{"formula": "Al4La", "sg": "Imma, No. 74", "xc": "DFT-r2SCAN", "interband part of Im ε(ω) at a photon energy of 0.5 eV": 80, "interband part of Im ε(ω) at a photon energy of 0.75 eV": 63, "interband part of Im ε(ω) at a photon energy of 1 eV": 49, "interband part of Im ε(ω) at a photon energy of 1.25 eV": 50, "interband part of Im ε(ω) at a photon energy of 1.5 eV": 45, "interband part of Im ε(ω) at a photon energy of 2 eV": 34}
{"formula": "delafossite palladium cobalt oxide", "xc": "r2SCAN+U", "interband part of Im ε(ω) at a photon energy of 0.5 eV": 0.00, "interband part of Im ε(ω) at a photon energy of 0.75 eV": 0.91, "interband part of Im ε(ω) at a photon energy of 1 eV": 5.0, "interband part of Im ε(ω) at a photon energy of 1.25 eV": 3.9, "interband part of Im ε(ω) at a photon energy of 1.5 eV": 7.0, "interband part of Im ε(ω) at a photon energy of 2 eV": 5.0}